{"formula": "hydroxylated wurtzite ZnO(0001), with 5.6 bridging OH per nm²", "case": "surface Zn atom (bonded to 4 O; 1.2 Å below the adsorbate-free surface's top heavy atom) beside intact adsorbed iPrOH, coverage 0.92 per nm²", "xc": "PBEsol ΔSCF on r2SCAN+rVV10 geometries", "remark": "the slab has an unscreened polarization field; the slab's own field lowers the top's lines by roughly 0.2 eV against the substrate's; its calibration, in a metal, may not carry over; at best metastable, as a reacted form is lower; a bond of the surface opens", "E_B(Zn 2p3/2) (adsorbate-free surface E_vac = 0, calibrated to one experimental line) [eV]": 1024.19}